DFT results

[r²SCAN+rVV10] fluorinated hexagonal wurtzite (P6_3mc) ZnO(10-10) with 11.9 F/nm², ligand transfer F* + AlCl2(CH3) → Cl* + AlFCl(CH3), which hands Cl to a top Zn atom (originally bonded to 4 F and 1 O), 1.34 nm² cell (remark: the surface is metastable, as it has a lower form): chlorine-zinc distance in the transition-state geometry, for the bond that forms = 2.46 Å, aluminum-fluorine distance in the transition-state geometry, for the bond that forms = 1.74 Å, Al-Cl separation at the saddle point (bond broken in the reaction) = 2.51 Å, F-Zn separation at the saddle point (bond broken in the reaction) = 2.23 Å, minimum possible magnitude of the TS imaginary frequency = 69 cm-1